Computed values

r²SCAN predicts that Sn2CoAg5 (R3m) has a total magnetic moment per atom of 0.22 μ_B/atom.